First-principles data

Within DFT-HSE06, the (100) surface of InAlSe2 (I4/mcm) (4.1 Å film) (remark: doubtful) is found to have a computed VBM–CBM gap of 0.4 eV.

Ta6IrRh (Pm-3) was studied in DFT-PBEsol, where its computed VBM–CBM gap equals 0.0 eV.

The (110) facet of manganese gallium boride MnGaB (Cmmm) (film 8.3 angstroms in thickness) was studied in DFT-PBEsol, where its computed VBM–CBM gap equals 0.0 eV.

Within DFT-HSE06, the (110) facet of Ta-Rh-Ga compound TaRh₂Ga (P4/mmm) (film 6.1 angstroms in thickness) is found to have a computed VBM–CBM gap of 0.0 eV.

In the lab, bulk Bi2Ti2O7 (Fd-3m) shows a band gap of 3.0 eV. The (110) facet of bismuth titanium oxide Bi₂Ti₂O₇ (C2/m) (film 11.2 angstroms in thickness) was studied in DFT-HSE06, where its computed VBM–CBM gap equals 3.5 eV.

Within DFT-r2SCAN, YScAsTe (Cm) is found to have a computed VBM–CBM gap of 0.0 eV.

Within HSE12s, the (11-20) facet of Sr-Mg-Pd-Sn compound SrMgPd₄Sn₂ (R-3m) (film 6.8 angstroms in thickness) is found to have a computed VBM–CBM gap of 0.0 eV.

Measurements on bulk CuAlSe2 (chalcopyrite, I-42d) find a band gap of 2.71 eV. Within DFT-r2SCAN, the (101) surface of CuAlSe2 (P42/m) (16.7 Å film) is found to have a computed VBM–CBM gap of 2.4 eV.

Ta₃Te₂Se₄ (Cm) was studied in DFT-r2SCAN, where its computed VBM–CBM gap equals 0.0 eV.

the La-Ni-Cu-Ga compound LaNiCuGa (R3m) was studied in DFT (LDA), where its computed VBM–CBM gap equals 0.0 eV.

Within LDA+SOC, the (11-20) facet of Hf-Au-Al compound HfAuAl (P-6m2) (film 6.6 angstroms in thickness) is found to have a computed VBM–CBM gap of 0.0 eV.

The (001) facet of Mn-Fe-Co compound MnFe₂Co₂ (Fmmm) (film 9.9 angstroms in thickness) was studied in DFT-PBEsol, where its computed VBM–CBM gap equals 0.0 eV.

Within evGW0@PBEsol, a 2D sheet of RhTeBr (P3m1) (layer count 1) is found to have a computed VBM–CBM gap of 2.7 eV.

A (10-10) film of La3IrNi2Zn3 (about 12 Å thick (on the ordered crystal's own axes), with Sm for the outermost La) was studied in DFT-PBEsol, where its computed VBM–CBM gap equals 0.0 eV.

Within DFT-HSE06, the (110) surface of Pt5Cu (P4/mmm) (5.8 Å film) is found to have a computed VBM–CBM gap of 0.0 eV.

Within HISS, CeTeCl (P4/nmm) (remark: doubtful) is found to have a computed VBM–CBM gap of 1.2 eV.